{"formula": "Cp(ads) → cyclo[CCHCHCHCH](ads) + H(ads) on the Co(0001) surface", "xc": "harmonic transition-state theory on r2SCAN+rVV10//rev-vdW-DF2", "remark": "the same calculation in rev-vdW-DF2 missed its lab check on barriers", "200 °C forward rate constant, log10(k/s⁻¹)": 0.4, "300 °C forward rate constant, log10(k/s⁻¹)": 2.7, "400 °C forward rate constant, log10(k/s⁻¹)": 4.4, "log10 of the reverse reaction rate per site in s⁻¹ at unit coverages and 300 °C": 7.7}